Calculated properties

Q: What does GGA-PBEsol give for the (112̄0) surface plane of NaHgF₃ (sodium mercury fluoride) in R3c (5.9 Å film)?
A: The surface formation energy is 0.2 J/m^2.

Task: estimate the HSE result for the (001) surface plane of Ta-In compound Ta₄In in I4/m (5.2 Å film) (remark: doubtful: it includes the strain energy of another functional's geometry).
Answer: surface formation energy 2.6 J/m^2